Simulation summary

r2SCAN run on Li2Ac3Rh7 in P63/mmc finished: enthalpy of formation = -0.47 eV atom⁻¹
r2SCAN run on TbRuSi in P4/nmm finished: theoretical density = 8.29 g/cm^3, energy above the convex hull of competing phases = -26 meV per atom, N(E_F) = 0.61 per eV per atom
r2SCAN run on KBaSrIr in P3m1 finished: enthalpy of formation = -0.07 eV atom⁻¹
PBE run on KTiS2 in R-3m, (10-14) surface plane finished: surface energy σ = 0.17 J m-2
r2SCAN+rVV10 run on RhO2H in R-3m, (0001) surface plane, another cut of the same face (remark: may be polar) finished: surface energy σ = 1.75 J m-2
HSE06+D3 run on Cu3TaTe2Se2 in Cmm2 finished: enthalpy of formation = -0.25 eV atom⁻¹
Our DFT code (PBEsol) run on Al2O3: α-Al2O3 with 3 H added, in charge state +1, structure 707ae8 finished: energy difference ΔE with respect to the starting configuration = -2.65 eV
r2SCAN run on SrCaO2 in R-3m finished: enthalpy of formation = -3.08 eV atom⁻¹
VASP (PBEsol) run on Be-doped GaSb (10^19.72 cm⁻³) grown at 700 °C with an anion share of 1 finished: log10 of the free hole concentration p in cm⁻³ = 19.73, log10(compensating charge concentration [cm^-3]) = 15.5, solid solubility as log10(atoms/cm³) = 20.56, supersaturation (μ − μ_sat) = -0.478 eV
r2SCAN run on Ga4Zr2SnO12 in C2/m finished: enthalpy of formation = -2.53 eV atom⁻¹
PBE run on BaLa3SnSb in P4/nmm finished: magnetic moment = 0.00 μB/atom
r2SCAN run on Ta6CN2 in P-31m, (0001) surface plane finished: workfunction = 4.80 eV
r2SCAN run on fcc Pb, (20-1) surface plane finished: surface energy σ = 0.31 J m-2; vs observed: Pb (Fm-3m): mean surface energy 0.56 J/m² (generally measured just below the melting point)
effective-mass theory with HSE06 parameters and dopant level run on Si:Ga ([Ga] = 1.5×10¹³ cm⁻³, strain ε = +0.42%) (remark: the next with an even envelope) finished: energy splitting to the next level = 30.8 meV
r2SCAN run on YIr2B2C in I4/mmm finished: magnetic moment = 0.00 μB/atom
r2SCAN run on β-Ga2O3 finished: ion-clamped dielectric constant (r²SCAN) = 3.76; vs observed: electronic permittivity 3.6 (β)
r2SCAN run on ZrAlSn in P4/nmm finished: theoretical density = 6.20 g/cm^3, E_coh per atom = 4.49 eV atom⁻¹, N(E_F) = 0.56 per eV per atom
VASP (PBEsol with hybrid band edges) run on beryllium-doped GaP with a dopant concentration of 10^17.23 cm⁻³, annealed at 550 °C after growth at 650 °C, an anion share of 0.57 and a hydrogen partial pressure of 10^−1 bar finished: log10 of the free hole concentration p in cm⁻³ = 17.20, log10(compensating charge concentration [cm^-3]) = 14.06, supersaturation (μ − μ_sat) = -0.433 eV
r2SCAN+rVV10 run on CuAlSiTe4 in I-4 finished: mean atomic volume = 29.1 A^3/atom
r2SCAN run on Na2SrAgH5 in I4/mcm finished: mean atomic volume = 13.3 A^3/atom
r2SCAN+rVV10 run on AuGaO2 in R-3m, (01-12) surface plane finished: ionization energy = 4.93 eV
r2SCAN+rVV10 run on α-LiFeO2-type LiInO2 finished: theoretical density = 5.94 g/cm^3, energy above the convex hull of competing phases = -44 meV per atom, E_coh per atom = 4.49 eV atom⁻¹
VASP (PBEsol) run on Mg-doped GaP (10^15.5 cm⁻³) grown at 600 °C with an anion share of 0.7 finished: log10 of the free hole concentration p in cm⁻³ = 15.50, solid solubility as log10(atoms/cm³) = 18.10, supersaturation (μ − μ_sat) = -0.654 eV
r2SCAN+rVV10 run on InZrF7 in P21 finished: electron effective mass m* = 0.97 m_0